chrome carbide [#63], -1.2% [010] uniaxial strain / HLE17 / DOS within ~0.2 eV of E_F: 0.875 states/eV per atom
TaTiW4 [#12], -1.6% [010] uniaxial strain / r²SCAN / DOS within ~0.2 eV of E_F: 0.638 states/eV per atom / total energy per atom referenced to zero strain: 4.596 meV/atom / uniaxial stress (+ tensile, − compressive): -5.709 GPa
Sr2TaO4 [I4/mmm], +1.5% uniaxial strain along [100] / r²SCAN / DOS within ~0.2 eV of E_F: 0.349 states/eV per atom / total energy per atom referenced to zero strain: 2.543 meV/atom / uniaxial stress (+ tensile, − compressive): 3.829 GPa
AgCuNiSn [#47] / vdW-DF2 / DOS within ~0.2 eV of E_F: 0.435 states/eV per atom / Fermi velocity averaged over the Fermi surface: 6.966 10⁵ m/s
Au3In [#59], (001)-plane biaxial strain: +2.25%, cell clamped out of plane / SOGGA / DOS within ~0.2 eV of E_F: 0.323 states/eV per atom / ⟨σ_∥⟩ (tension positive): 6.341 GPa
CoMo3Ru4 [#35] / WC / DOS within ~0.2 eV of E_F: 0.940 states/eV per atom
Os3Pd4 [#12], same cell size and shape as Fe3Pd4 / HSE06 / DOS within ~0.2 eV of E_F: 0.759 states/eV per atom
Fe2Pt3Pd2 [C2/m] / HSE06 / DOS within ~0.2 eV of E_F: 0.531 states/eV per atom / near-E_F spin polarization: -42.38 % / maximum atom-resolved spin moment: 3.617 μ_B